Computed values

When a C atom (in C3NiO3; bonded to O and Ni) of the adsorbed product of the step Ni(CO)4 → Ni(CO)3* + CO* on adsorbate-free Ir (111) facet (adsorbate coverage of 0.98 per nm²) is calculated with RPBE ΔSCF on r2SCAN+rVV10 geometries (remark: not checked against measurements; the product may have lower forms), the C 1s BE shift (adsorbate-free surface WF added, ref. C bound to O and Ni in Ni(CO)4 gas) is -2.66 eV.
When Ar_i diffusion in c-boron nitride (path: the lowest for long-range travel, charge 0) is calculated with HSE (remark: a rival form or path lies close; not checked against measurements), the ΔV_m (> 0 if the migration barrier rises under compression) is 0.8 Å3, the dE_m/dε for in-plane biaxial strain, (001) plane (ε > 0 in tension, min. over orientations) is -158 meV/%, the maximum ∂E_m/∂ε_biax over orientations, (001) plane, tensile strain positive is 31 meV/%, the minimum strain derivative of the migration barrier over orientations, uniaxial stress along [110] (tensile strain positive) is -197 meV/% and the (∂E_m/∂ε)_max over orientations, uniaxial stress along [110], tension positive is 228 meV/%.
We ran r²SCAN on one nitrogen atom introduced into the amorphous Ir45Ta55 structure (one periodic cell, energetically preferred site, d(Ta) = 2.07, 2.08, 2.16, 2.21, 2.29, 2.42 Å) (remark: a learned potential made the glass) and found that its nitrogen vibrational wavenumber in the fixed host (lowest of three modes) is 392 cm^-1, its N vibrational frequency (host atoms fixed, middle of three modes) is 469 cm^-1 and its highest of the three N vibrational frequencies with host atoms fixed is 673 cm^-1.
We ran DD-r2SCAN on Cu substituting for Si in sinoite (disilicon dinitride oxide) (net spin moment: 4 μB for charge +1, 3 μB for charge 0) (remark: such values missed their lab check) and found that its PL band width W(0 K) for electron capture by the +1 state is 0.63 eV.
We ran HSE06 on r2SCAN geometries on a Zn atom (bonded to 4 O; 2.79 Å from the defect) at an O vacancy (charge 0; the missing O was bonded to 1 In and 2 Ga; nearest metals Ga at 1.6 Å, In at 1.9 Å, Ga at 2.4 Å, Zn at 2.8 Å and In at 3.6 Å) in amorphous In-Ga-Zn oxide (In:Ga:Zn = 1:2:1) (remark: such values missed their lab check; a learned potential made the glass) and found that its QCC C_Q for Zn-67 is 14.5 MHz.
We ran optB88-vdW//rev-vdW-DF2 on CCHCHC on O-precovered Rh(211) (5.6 O/nm²) (slab cell with a surface area of 1.07 nm²) (remark: the same calculation in rev-vdW-DF2 missed its lab check on clean surfaces; the layer rearranges into a higher form than its reference, and a lower one may exist; the search may have missed a lower arrangement of the layer) and found that its formation energy referenced to gas-phase CH4 and H2 is 4.65 eV and its change in adsorption energy relative to the clean surface (positive = weaker binding) is 0.75 eV.
We ran HSE06-D3(BJ)//r2SCAN+rVV10 on the reaction O-H* + SiH(NMe2)3 → O-SiH(NMe2)2* + HNMe2 (first ligand exchange) on monoclinic HfO2(-111) bearing 2.3 terminal OH and 2.3 bridging OH per nm² (hydroxylated) (A_cell = 1.31 nm²) (remark: r2SCAN+rVV10 missed its lab check on barriers; a higher saddle may lie on the way; includes a rearrangement after desorption) and found that its overall ΔE‡ including the desorption step (greatest rise from any state to any that follows it) is 0.46 eV.
We ran HSE06 (relaxed in HSE06) on H interstitial in amorphous SnO2 (average over samples) (remark: a learned potential made the glass; not checked against measurements; the RPA puts such levels lower in energy) and found that its +1/-1 charge-state transition level measured downward from the CBM (each charge at its preferred site, non-hydride configurations excluded at -1) is -1.23 eV.
We ran DFT-LDA on a rutile TiO2 supercell (8 formula units) containing 2 interstitial H plus 1 Pb substituting for Ti (lowest-energy configuration in the search, zero-stress geometry, symmetry Cm, a ≤ b along the parent rutile axes) (remark: the same calculation in r2SCAN+rVV10 missed its lab check; one mode may be slightly unstable; undoped rutile TiO2 comes out much too soft) and found that its c-axis soft-mode frequency is 125 cm^-1, its fraction of the a-axis ionic permittivity due to the soft mode is 0.34 and its soft-mode share of the c-axis lattice permittivity is 0.10.
When the band of the Si-H stretch of SiH bonded to three Si (the 3rd highest in wavenumber of 3 such; one mode per cell) at the reacting site after the step Si-H* + Ir(acac)3 → Si-Ir(acac)2* + Hacac on 2×1-reconstructed (100) face of silicon with one hydrogen atom chemisorbed on every dimer atom (1.2 nm² per periodic cell) is calculated with rev-vdW-DF2 (remark: the product may have lower forms), the harmonic frequency is 2049 cm^-1.
We ran DD-RSH-CAM on Pd substituting for Hf in HZO (HfZrO4) (space group P-1) (atomically ordered alloy) and found that its Pd–O nearest-neighbour bond length for charge 0 is 1.91 angstrom, its palladium displacement from the lattice site in the 0 charge state is 0.30 angstrom, its Pd–O nearest-neighbour bond length for charge -1 is 1.95 angstrom, its palladium displacement from the lattice site in the -1 charge state is 0.30 angstrom, its Pd–O nearest-neighbour bond length for charge -2 is 1.95 angstrom and its palladium displacement from the lattice site in the -2 charge state is 0.80 angstrom.
When La substituting for Al neighboring Si substituting for Al in α-alumina (space group R-3c) (charge +1, atom: Si with 6 O at 1.81 to 1.84 Å, part of the defect) is calculated with PBEsol ΔSCF on r2SCAN geometries (remark: such values missed their lab check; the frozen core may make Si's shifts 10 to 20% too large), the Si 2p core-level shift with respect to Si_Al in the +1 charge state is -0.25 eV.